compound  case  method  remark  C_Q(⁷¹Ga) [MHz]
amorphous InGaZnO4 of low density (5.24 g/cm³)  Ga atom (bonded to 4 O; 3.17 Å from the defect) at an O vacancy holding one H (charge +1; as H on metal; the missing O was bonded to 2 In and 1 Zn; nearest metals In at 2.0 Å, In at 2.1 Å, Zn at 2.2 Å, Zn at 3.1 Å and Ga at 3.2 Å)  HSE06 on r2SCAN geometries  such values missed their lab check; a learned potential made the glass  23.1